Simulation summary

Task: estimate the TASK result for an O vacancy near the interface of amorphous Y2O3 on amorphous SiO2 (0.7 Å into the amorphous Y2O3 from interface 1, at a site bonded to 1 Si + 3 Y) (remark: one site in one model; shallow levels aren't counted; a nearby site is lower; a lower state of another sort isn't counted; a lower structure may be missing).
Answer: stable charge with the Fermi level at the VBM of amorphous Y2O3 2 e and stable charge with the Fermi level at the CBM of amorphous Y2O3 0.00 e